Computed values

When KYNiCl6 [P312, no. 149] is calculated with PET-OMat-S (machine-learned potential), the volume is 29 Å³ per atom.
When MgZrCuRh [P-42m, no. 111] is calculated with DFT-PBEsol, the density of states within about 0.4 eV of the Fermi level is 0.619 states/eV per atom, the shear modulus (Hill average) is 41.97 GPa, the Young's modulus (Hill average) is 113.1 GPa, the elastic constant C11 is 160.2 GPa, the elastic constant C12 is 109.6 GPa and the elastic constant C13 is 101.8 GPa.
When La2Pd4GeSb3 [P-4m2] is calculated with mBEEF, the volume is 21 Å³ per atom.
We ran rVV10 on C6H3I2NSe3 [P-1] (remark: doubtful: the gap is so narrow that the bands may be inverted) and found that its mean electron mass is 0.71 electron masses.
We ran r²SCAN+D3(BJ) on TaSe5 [Cmcm, no. 63] (P = 1.5 GPa) and found that its longest distance from Se to its first shell of neighbours is 2.633 Å and its change in volume is -4.508 %.
When La3Pt3Bi4 [I-43d, no. 220] is calculated with AM05, the density of states within about 0.4 eV of the Fermi level is 0.814 states/eV per atom.
When V4Co [Fmmm] (at 12 GPa) is calculated with DFT-PBEsol, the volume is 12 Å³ per atom.
When K2Li2HfS4 [C2/m, no. 12] (at the lattice parameters of K2Li2HfSe4) is calculated with SCAN (remark: doubtful), the mean electron mass is 0.62 electron masses.